hybrid DFT (HSE06) gives Sb on Si's site next to a vacancy of Si in diamond cubic Si (Fd-3m) (charge -2, spin 1/2, about D3d symmetry, nucleus: Si with 4 Si at 2.36 to 2.38 Å, 3.95 Å from the atom with the most spin, mean of 6 alike) (remark: probably depends on the cell's size; sensitive to the k-mesh; rough, as it's sensitive to the k-mesh; the isotropic part lacks core polarization) a ²⁹Si principal hyperfine coupling constant (smallest in magnitude) of -6.65 MHz, an intermediate-magnitude principal value of the ²⁹Si hyperfine tensor of -7.15 MHz and a largest-magnitude principal value of the ²⁹Si hyperfine tensor of -10.7 MHz.